Calculated properties

LiTl2InF6 [Fm-3m, cubic], (111) face | r2SCAN meta-GGA | valence band maximum below the vacuum level 6.58 eV
PbLu2S4 [Pnma, orthorhombic], (100) face | r2SCAN meta-GGA | valence band maximum below the vacuum level 5.46 eV
SbF3 [Ama2, orthorhombic], (100) face | r²SCAN+rVV10 | valence band maximum below the vacuum level 8.23 eV
SrZn(CO3)2 [R-3], (10-14) surface | r²SCAN+rVV10 | valence band maximum below the vacuum level 6.17 eV
beta-K2SO4-type K2SeO4, (001) face | r2SCAN meta-GGA | valence band maximum below the vacuum level 5.83 eV
ilmenite-type CuVO3 [R-3, rhombohedral], (0001) face | r2SCAN meta-GGA | valence band maximum below the vacuum level 4.83 eV
AgTaF6 [R-3, rhombohedral], (01-12) face | r²SCAN+rVV10 | valence band maximum below the vacuum level 7.47 eV
CrReOF5·4H2O [P2_1, monoclinic], (101) face | r²SCAN+U+rVV10 | valence band maximum below the vacuum level 5.06 eV
CuIn3Sb2Te2 [P-4m2], (001) surface | r2SCAN meta-GGA | valence band maximum below the vacuum level 5.42 eV
Ba3SiO5 [I4/mcm, tetragonal], (112) face | r2SCAN meta-GGA | valence band maximum below the vacuum level 2.48 eV
Ruddlesden–Popper Ba3Sn2O7, (001) face | r2SCAN meta-GGA | valence band maximum below the vacuum level 3.89 eV
Cd4ZnTe5 [I-4, tetragonal], (210) face | r²SCAN+rVV10 | valence band maximum below the vacuum level 5.49 eV
Ag2MgSnSe4 [P-42m, tetragonal], (001) face | r2SCAN meta-GGA | valence band maximum below the vacuum level 5.39 eV
ZrWO4 [I4_1/amd, tetragonal], (112) face | r2SCAN meta-GGA | valence band maximum below the vacuum level 4.60 eV
thortveitite-type Sc2Si2O7, (110) face | r2SCAN meta-GGA | valence band maximum below the vacuum level 7.48 eV
KCdAs [P4/nmm], (001) surface | r²SCAN+rVV10 | valence band maximum below the vacuum level 1.95 eV